Computed values

Formula & System & Functional & Remark & Segregation energy at the most stable site, relative to a substitutional site in bulk Al$_{3}$Sc (negative = favorable segregation) [eV] \\
\hline
interfacial Mn replacing Al in the CSL-matched interface of Al$_{3}$Sc(111) with a two-layer graphene stack & one solute atom per 0.87 nm², matched at 3:16 surface cells, rotated by 30°, graphene strained by 1.8% and 1.8% & r2SCAN+rVV10 & not checked against measurements; an idealized interface, with no sites tried inside the graphene & 0.22 \\